Formula & Symmetry & System & Method & Remark & Result \\
\hline
ordered TiGa0.5Al0.5 & Pmmm, #47 & - & PBEsol+SOC & - & density of states within about 0.2 eV of the Fermi energy 0.817 states/eV per atom \\
ordered HfSn0.5Ge0.5O4 & Cmmm, #65 & neutral O monovacancy (next to 1 Ge and 2 Hf), 24-atom simulation cell & r2SCAN & - & avg. 1NN radial relaxation around the defect (+ outward, − inward) -0.158 Å; largest displacement of a host atom 0.626 Å \\
Sn4Ge8Se3STe8 & P3m1 & - & RPBE & - & reciprocal of the direction-averaged inverse hole effective mass 0.135 m0 \\
ordered ZnSe0.5Te0.5 & P3m1, #156 & - & LDA & - & reciprocal of the direction-averaged inverse hole effective mass 0.200 m0; Voigt–Reuss–Hill shear modulus 27.54 GPa; E_Hill 71.86 GPa; elastic constant C11 100.2 GPa; elastic constant C12 45.49 GPa \\
C3Si2Ti & P63mc, #186 & N substituting for C (next to 4 Si), N doping level: 16.7% & PBEsol & doubtful & net spin magnetic moment per cell 0.284 μ_B; maximum spin magnetic moment on a single atom 0.214 μ_B \\
Ga2InBAs4 & Pm & Sn substituting for Ga (site 1 of 2), 1 in 8 & LDA & - & calculated highest occupied to lowest unoccupied eigenvalue gap 0.000 eV \\
C3Hf4N3Zr2 & C2/m, #12 & - & MACE-MPA-0 (machine-learned potential) & - & ΔHf -1.32 eV per atom \\
(101) Bi2O2Se surface & I4/mmm, #139 & thickness t = 11.1 Å & PBE & doubtful: it includes the strain energy of another functional's geometry & surface energy γ 0.33 J/m² \\
I2Li4Se2Sr & P4/mmm, #123 & neutral Li monovacancy, 36-atom simulation cell & PBEsol & - & avg. 1NN radial relaxation around the defect (+ outward, − inward) 0.751 Å; largest displacement of a host atom 0.904 Å \\
ordered Mg0.5Cd0.5S0.5Se0.5 & Pmm2, #25 & Sb substituting for Se (site 1 of 3), 1/6 substitution & PBE+D3 & doubtful: it includes the strain energy of another functional's geometry & energy of substitution 3.25 eV \\
ordered Hf0.5Zr0.5Se2 & P2/c, #13 & free-standing 2D crystal, layer count 1 & r2SCAN+D3(BJ) & - & ionization energy 5.94 eV \\
reidite (O4SiZr) & I41/a, #88 & (001) facet, thickness t = 5.2 Å & PBE & doubtful: it includes the strain energy of another functional's geometry & surface energy γ 0.84 J/m² \\